CaCrO2 (P4/mmm); PBE; max. atomic spin moment m_s: 2.950 μ_B
PdNi (Pmmn), spins alternating (010) planes; LDA; max. atomic spin moment m_s: 0.000 μ_B; ΔE relative to the ferromagnetic (FM) start: 50.55 meV per Ni atom